[GAM] TaNb2WP4 (No. 25): density of states N(E) averaged over approximately E_F ± 0.4 eV = 0.335 states/eV per atom
[AM05] Sc2RuCo (110) surface (No. 225), 6.6 Å film: WF = 3.61 eV
[PBEsol] zircon-type terbium orthovanadate: unit-cell edge length a = 7.139 angstrom, lattice parameter c = 6.252 angstrom, mass density = 5.708 g/cm3, avg. NN distance r_NN = 1.808 angstrom, shortest interatomic contact = 1.709 angstrom [observed: a = 7.179, c = 6.324 Å (zircon)]
[r2SCAN] Hf3Zr3AuSb2 (10-10) surface (No. 189), 6.7 Å film: surface energy σ = 1.77 J/m²
[HSE06] CsMgAgSe2 (No. 12), neutral selenium vacancy (V(Se)), 30-atom cell, from the pure elements (remark: doubtful: it includes the strain energy of another functional's geometry): formation energy = 2.99 eV
[r2SCAN] WMoSn (No. 139), neutral tin vacancy (V(Sn)), 30-atom cell: mean outward relaxation of the nearest neighbours around the defect = -0.049 angstrom, maximum host-atom displacement = 0.149 angstrom
[HSE06] γ′-TaCo3, lithium at the cobalt position (Li(Co)), 1 in 24: energy of substitution = 0.81 eV
[LDA] AlSi2O6 (No. 21), germanium at the aluminum position (Ge(Al)), 1 in 4 (remark: doubtful: it includes the strain energy of another functional's geometry): energy of substitution = 2.12 eV